First-principles data

* CuBr(110), reaction Cu* + Br* + CO(g) → Cu vacancy + CuBr(CO)(g) at a top Cu atom (originally bonded to 3 Br), 1.78 nm² cell: r2SCAN+rVV10 (remark: not checked against measurements; the whole slab distorted, so it may not be the real surface) total reaction energy per atom removed 0.65 eV
* ordered Hf0.5Zr0.5O2 (space group Pc), S replacing O (SO), polar orthorhombic phase, Hf and Zr in alternate (001) planes, charge -1, spin 1/2, on the O site with 1 Hf and 2 Zr at a mean 2.11 Å, about C1 symmetry, nucleus: Zr with 7 O at 2.01 to 2.34 Å, 3.83 Å from the atom with the most spin: PBEsol on HSE06 geometries net spin within the atom's Voronoi cell 0.037 electrons
* O2(ads) on Ni2Al3(10-11) with Al termination: rev-vdW-DF2 (remark: this method missed its lab check; some starts fell apart, so it may be short-lived) ΔE_ads (negative for stable adsorption) -3.95 eV, formation energy relative to H2O(g) and H2(g) 0.90 eV
* amorphous InGaZnO_x (In/Ga/Zn molar ratio 3/2/1), O atom (bonded to 1 In and 2 Ga; 2.99 Å from the defect) at interstitial H (charge -1; as a hydroxyl; nearest metals Ga at 2.5 Å, In at 2.7 Å, In at 2.9 Å, In at 2.9 Å and In at 3.0 Å): DFT-r2SCAN (remark: not checked against measurements; a learned potential made the glass; it may ionize in a larger cell; metals trap two of the electrons, and in HSE06 such forms are almost never as stable as charge +1; includes a lasting rearrangement of the glass; without the cell's charged background, about 0.2 eV higher per unit of positive charge; with the core hole its sign may differ) initial-state O 1s core-level binding energy shift relative to the O average in the defect-free film -0.35 eV, initial-state O 1s core-level shift (CLS) from the same atom's binding energy in the pristine structure 0.06 eV
* C (space group Fd-3m), Ir on C's site, charge 0, spin 1/2, about C3v symmetry: DFT-HSE06 net unpaired spin on all carbon atoms combined 0.70 electrons, net unpaired spin on all iridium atoms combined 0.30 electrons
* gaseous SiMe3(NH2), name: aminotrimethylsilane: G0W0@ωB97X-D3(BJ)//ωB97X-D3(BJ) binding energy of occupied level 1 counted down from the HOMO, degenerate levels counted once 9.5 eV, binding energy of occupied level 2 counted down from the HOMO, degenerate levels counted once 10.9 eV, binding energy of occupied level 3 counted down from the HOMO, degenerate levels counted once 11.2 eV, binding energy of occupied level 4 counted down from the HOMO, degenerate levels counted once 12.7 eV, binding energy of occupied level 5 counted down from the HOMO, degenerate levels counted once 13.6 eV, binding energy of occupied level 6 counted down from the HOMO, degenerate levels counted once 13.8 eV
* Nb adatom on bare RuAl(110): RPBE (remark: the same calculation in r2SCAN+rVV10 missed its lab check on barriers) adatom migration barrier for hopping in the most favourable direction 1.332 eV
* clean rutile SnO2(110) surface, reaction Sn(CF3COO)4* + 4 H* (on O) → Sn vacancy holding 4 H + Sn(CF3COO)4(g) at a top Sn atom (originally bonded to 5 O), 1.29 nm² slab cell: r2SCAN+rVV10 (remark: not checked against measurements; a state may be metastable; crowded by its periodic images; sensitive to the slab's thickness) desorption energy of the volatile etch product 4.10 eV
* amorphous Al2O3 sandwiched between TiN(001) electrodes, N atom (bonded to 1 H at 1.04 Å and 3 Ti at 2.14 to 2.16 Å; bonded to the added H; 4.2 Å into the electrode from the electrode's other outer plane) at interstitial H (3.6 Å into the electrode from the electrode's outer plane) in a stack: LAK ΔSCF on r2SCAN geometries (remark: atoms' shifts narrowly missed their lab check; one small model of the interface; the stack has a lower, rebuilt form) ΔBE (N 1s, same atom, with defect minus without) 0.94 eV
* saddle-point geometry for N migrating into the stepped Ru(10-15) surface, Γ_N = 9.9 nm⁻² (10 atoms per cell), only the most weakly bound adatom displaced, between the most stable site 0–2.15 Å deep and the most stable site 2.15–4.3 Å deep: rev-vdW-DF2 frozen-host vibration frequency of the nitrogen atom for the softer of its two modes transverse to the path 694 cm⁻¹, higher of the two N vibrational frequencies perpendicular to the path (host atoms fixed) 740 cm⁻¹
* Ta (space group Im-3m), Ar randomly substituted for Ta, 6.0 defects per 100 lattice sites: DFT-PBEsol (remark: many defects may have changed form on relaxing) shortest Ar–Ar distance 2.61 Å, shortest Ar–Ta distance 2.51 Å, shortest Ta–Ta distance 2.61 Å
* Si-doped AlSb (F-43m, 6.25% of Al sites substituted, 1.1×10²¹ cm⁻³), ordered neutral dopants, r2SCAN+rVV10 lattice parameters of the pristine host, spin-orbit coupling neglected: TASK on r2SCAN geometries (remark: not checked against measurements) computed majority-spin in-gap impurity band centroid above the valence band edge 1.79 eV, computed low-energy edge of the spin-majority impurity band (IB) in the forbidden gap, measured from the VB top 1.37 eV, computed in-gap IB maximum, E_max − E_v (majority spin) 1.92 eV, filling fraction of the dopant-induced majority-spin band in the gap 91 %, Si contribution to the majority-spin impurity band in the band gap 20 %, total projected weight on Si's neighbors of the in-gap impurity states in the majority spin channel 48 %
* amorphous GeSe2, reaction Ge-Se + H2S → Ge-SH + H-Se of one molecule with one Ge-Se bond, at one 2.38 Å bond picked for a low product, with the attacked Ge bonded to 4 Se, and the leaving Se to 2 Ge at an angle of 81° to the bond: r2SCAN+rVV10 (remark: this method missed its lab check on reaction energies; a learned potential made the glass) Gibbs free energy of reaction at 25 °C with each gas at 1 bar 0.29 eV, Gibbs free energy of reaction at 400 °C with each gas at 1 bar 0.84 eV, Gibbs free energy of reaction at 900 °C with each gas at 1 bar 1.52 eV
* amorphous oxide of Ga and Zn in the atomic ratio 5:1, Zn atom (bonded to 5 O; 3.14 Å from the defect) at an O vacancy (charge +2; the missing O was bonded to 3 Ga; nearest metals Ga at 2.2 Å, Ga at 2.5 Å, Ga at 2.6 Å, Ga at 3.1 Å and Zn at 3.1 Å): DFT-r2SCAN (remark: not checked against measurements; a learned potential made the glass; without the cell's charged background, about 0.2 eV higher per unit of positive charge; with the core hole its sign may differ) initial-state Zn 1s core-level binding energy shift relative to the Zn average in the defect-free film 0.11 eV, initial-state Zn 1s core-level shift (CLS) from the same atom's binding energy in the pristine structure -0.16 eV
* surface step SiIN(CH3)2* → N(CH3)2* + SiI* on molybdenum/silicon-terminated tetragonal MoSi2(110): optB88-vdW//rev-vdW-DF2 (remark: not checked against measurements; an adsorbate has partly split) ΔE_rxn (species adsorbed separately) 0.34 eV
* Ni(iPr-dad)2 adsorbed on Al/Ni-terminated NiAl(110) precovered with 21.9 Ni per nm², 1.64 nm² cell, iPr-dad: 1,4-diisopropyl-1,4-diazabutadiene: r2SCAN+rVV10//rev-vdW-DF2 (remark: the same calculation in rev-vdW-DF2 missed its lab check on clean surfaces; may include the slab's own magnetism; it binds differently on the clean surface) ΔE_ads relative to the clean surface (positive = weaker adsorption) -1.96 eV
* Si3Ge (P-4m2) with P on 1.04% of the Si sites (3.8×10²⁰ cm⁻³), ordered alloy, periodic array of neutral dopants, site beside 4 Si, at the undoped r2SCAN lattice, site symmetry -42m, no spin-orbit coupling: DFT-r2SCAN (remark: not checked against measurements; another form is close in energy, and other methods may prefer it) ΔE_V on doping (host-core aligned) -0.025 eV, Bloch character retained by the valence band edge 99 %, P character of the VBM 0.5 %, conduction-band shift ΔE_c relative to the undoped crystal, aligned at the host cores -0.023 eV, retained spectral weight at the conduction band minimum (CBM) 100 %, P-projected weight of the conduction-band edge 0.7 %
* Si-O hydrolysis in Si(OH)3-OSi(NH2)3 (SiON cluster model, aqueous, H3PO4-assisted), microsolvated by 3 extra waters, 1 mol/L etchant, associative route: r2SCAN-D4/SMD//B3LYP-D4 (remark: this method missed its lab check) ΔG of the reactant complex vs. separated reactants (25 °C) -28.6 kJ/mol, Gibbs activation energy ΔG‡ of TS1 measured from the separate reactants (2 H transfers with formation of the Si-O bond, 25 °C) 27.6 kJ/mol, Gibbs free energy at 25 °C of adduct intermediate Int1 referenced to the infinitely separated reactants 24.7 kJ/mol, ΔG of the second intermediate vs. separated reactants (adduct, 25 °C) 57.0 kJ/mol, ΔG of the product complex vs. separated reactants (25 °C) -18.8 kJ/mol
* O vacancy near the interface of amorphous SiO2 on monolayer MoS2, z = 6.1 Å into a-SiO2 (z = 0 at interface 1), bonding neighbors: 2 Si: HSE06+D3(BJ) (remark: one site in one model; a metastable level; this method missed its lab check) ΔQ between the relaxed geometries of charge states +2 and +1 5.7 amu^½ Å
* bare Ti(0001), surface Ti atom (bonded to 9 Ti, and to S of the adsorbate; 0.1 Å below the adsorbate-free surface's top heavy atom) beside reacted EtSH (split into C2H5S (on Ti) and H (on Ti)), coverage 0.84 per nm²: r2SCAN ΔSCF on r2SCAN+rVV10 geometries (remark: its lab check passed, but had no case like this; other products may be lower) E_B(Ti 2p3/2) (E_F = 0, calibrated to one experimental line) 453.49 eV, XPS chemical shift of Ti 2p3/2 from the substrate component -0.23 eV, initial-state contribution to the Ti 2p3/2 core-level shift relative to the substrate peak -0.17 eV, Ti 2p3/2 final-state shift vs. the substrate line -0.06 eV
* wurtzite GaN (space group P63mc), Fe on Ga's site next to interstitial N, net spin 4 μB at charge +2 and 3 μB at charge +1: DFT-HSE06 (remark: may be a broken-symmetry spin state) mass-weighted atomic displacement between the relaxed +2 and +1 charge states 2.90 amu^½ Å, largest single-atom relaxation between charge states +2 and +1 0.26 Å
* initial complex of SiH3Br with AlH3 on the gas-phase ligand-exchange pathway to SiH4 + AlH2Br, S = 0: ωB97X-D3(BJ) distance between the Al and Br atoms that become bonded in the reaction 2.65 Å, MBO(Al–Br) for the bond formed during the reaction 0.34
* HCOOH on clean monoclinic HfO2(001), not dissociated, surface concentration 0.95E14 cm-2: HSE06-D3//r2SCAN+rVV10 (remark: the surface is metastable, as it has a lower form; at best metastable, as a reacted form is lower in r2SCAN+rVV10; a bond of the surface opens) binding energy to the surface (negative if bound) -2.88 eV
* Ti at the Σ9 (114)[1-10] symmetric tilt grain boundary in fcc Rh, substitutional at Rh site, 0.82 solute atoms/nm²: r2SCAN + Landauer transport (remark: this method missed its lab check on pure metals' clean boundaries; may not be converged) added area-specific resistance vs. the undoped boundary 0.041 fΩ m², area-specific resistance 0.450 fΩ m², mean reflection coefficient for electrons 51.7 %, area-normalized Landauer conductance 1.147 ×10¹⁵ S/m²